Computed values

Q: What does r²SCAN give for Ga2O3 (Pbcn)?
A: The calculated minimum direct band gap is 3.42 eV.
As measured, Ga2O3 (β, C2/m) has a smallest direct gap of 4.9 eV (ARPES).

Task: estimate the HSE06+D3 result for CmPS3 (P-1).
Answer: calculated minimum direct band gap 3.08 eV and crystallographic density D_x 5.36 g cm⁻³

Q: What does r2SCAN+U give for Fe2AlMoO6 (R3)?
A: The calculated minimum direct band gap is 1.76 eV.

Q: What does r2SCANh give for Be19B2C9 (R3m)?
A: The calculated minimum direct band gap is 3.12 eV, the crystallographic density D_x is 2.49 g cm⁻³ and the decomposition energy ΔE_d (compound minus competing phases) is 20 meV/atom.

Q: What does HSE06 give for Cu2CoGeS4 (I-42m)?
A: The calculated minimum direct band gap is 1.92 eV.

Task: estimate the HSE06 result for GeMoO5 (P4/n).
Answer: calculated minimum direct band gap 4.21 eV

Q: What does HSE06+D3 give for GaTe2O4F3 (C2/c)?
A: The calculated minimum direct band gap is 5.05 eV, the crystallographic density D_x is 5.07 g cm⁻³ and the decomposition energy ΔE_d (compound minus competing phases) is 80 meV/atom.

Task: estimate the r²SCAN result for Ba2Mg3O5 (Immm).
Answer: calculated minimum direct band gap 2.05 eV